Calculated properties

formula, symmetry, functional, result
CoSn3, P21/m, DFT-r2SCAN, site-resolved magnetic moment (Co) 1.01 μB
Rb2NaSrCl5, Cmc21, r²SCAN+rVV10, formation enthalpy -2.44 eV per atom
NbNi2Te2Se, P21/m, r²SCAN+rVV10, Im ε_inter at ħω = 3 eV 11; Im ε_inter at ħω = 5 eV 8.1
monoclinic Rb3Np2ZrS6, "C2/m, #12", r²SCAN+rVV10, avg. Bader vol. (Rb) 26.9 Å3; avg. Bader vol. (Np) 21.3 Å3; avg. Bader vol. (Zr) 14.1 Å3; avg. Bader vol. (S) 30.8 Å3
NbCoGa, P63/mmc, DFT-r2SCAN, plasma frequency ωp 3.78 eV; root mean square (RMS) electron velocity on the Fermi surface 3.66 ×10⁵ m/s; ρ0 × λ 13.5 ×10⁻¹⁶ Ω m²; minimum unscreened plasma frequency 3.03 eV; largest principal value of ωp 4.95 eV; product of bulk resistivity and mean free path (ρ0λ) along the optimal axis 8.80 ×10⁻¹⁶ Ω m²
rhombohedral Ba2IrGa, "R3m, #160", r²SCAN+rVV10, reflectivity for light of wavelength 450 nm 46 %; reflectivity for light of wavelength 550 nm 46 %; reflectivity for light of wavelength 633 nm 44 %; reflectivity for light of wavelength 650 nm 45 %
orthorhombic K2SrCuCl5, "Cmc21, #36", r²SCAN+rVV10, electron effective mass mn* (density of states) 0.45 m_0; electron effective density of states (Nc) at 300 K 7.7e+18 cm⁻³; spacing of the two lowest CBs 0.44 eV; effective mass (holes) 3.7 m_0; effective hole mass for density of states calculations 5.2 m_0; effective DOS Nv (T = 300 K) 2.9e+20 cm⁻³
orthorhombic TaWB2, "Pmc21, #26", DFT-r2SCAN, Ta 5d partial density of states at the Fermi level per eV per Ta atom 0.53; W 5d partial density of states at the Fermi level per eV per W atom 0.65; B 2p partial density of states at the Fermi level per eV per B atom 0.095